DFT results

At the DFT-PBEsol level, LiInO₂ (I4₁/amd) ((100) in-plane biaxial strain of +1.2%) shows a static k value of 23.

According to DFT-PBE, Tm₃Co₄Ga₄ (Immm) has an atomic volume of 17 A^3/atom.

At the SevenNet-0 (machine-learned potential) level, MnFeNi₂ (Pmmm) (remark: not the ground state) shows an atomic volume of 11 A^3/atom.

At the DFT-PBE level, PbAl2TiO6 (I-42m) (remark: doubtful) shows a hole effective mass (harmonic mean over directions) of 0.789 m0.

According to DFT-HSE06, In₃BN₄ (P3m1) has a calculated minimum direct band gap of 1.002 eV.

According to MACE-MPA-0 (machine-learned potential), Bi₂Sb (C2/m) ([001] axis strained uniaxially by -1%) has an energy relative to the unstrained structure of 0.138 meV atom⁻¹ and an applied uniaxial stress (σ > 0 for tension) of -0.118 GPa.

At the DFT-PBEsol level, kesterite-type MgCu₂SnS₄ ([001] axis strained uniaxially by +1.5%) shows a conduction-band effective mass of 0.09 m0.

At the DFT (LDA) level, a freestanding sheet of Hf₂TaSe₆ (under an in-plane biaxial strain of +3.2%) shows a DOS within ~0.2 eV of E_F of 0.400 states/eV per atom.

At the HSE06@PBE level, Ba₂F₃Cl (R3m) (lattice fixed to that of Sr₂F₃Cl) shows a calculated minimum direct band gap of 7.872 eV.

At the DFT-PBEsol level, Co₃Pd₂Ge₂Si₃ (Cmmm) shows a density of 7.782 g/cm^3, a mean nearest-neighbor separation of 2.367 Å, a lattice parameter a of 3.794 Å, a lattice parameter b of 26.55 Å, a c-axis lattice parameter of 2.623 Å and a ⟨d⟩ from the Co site to its 8 NNs of 2.431 Å.

At the DFT-r2SCAN level, In₃Ga₂AlSb₆ (Cm) (remark: doubtful: it includes the strain energy of another functional's geometry) shows an enthalpy of formation of -0.2 eV/atom.

At the DFT-r2SCAN level, Ag₂MnSn₂F₁₄ (C2/m) shows a maximum local spin moment of 4.380 μB.